Computed values

formula, symmetry, case, method, result
La5ZnPb3, P6_3/mcm, +0.8% equibiaxial strain in (0001), r2SCAN, lattice constant a 9.901 Å; lattice constant c 6.930 Å; density 7.798 g/cm³; mean distance to the nearest neighbour 3.281 Å; shortest distance from Pb to its first shell of neighbours 3.323 Å; longest distance from Pb to its first shell of neighbours 3.634 Å
CdO, Fm-3m, -2% biaxial strain in the (001) plane, r2SCAN, "energy relative to the unstrained cell 7.882 meV/atom; mean in-plane stress, positive in tension -5.106 GPa; density of states within about 0.2 eV of the Fermi level 0.038 states/eV per atom"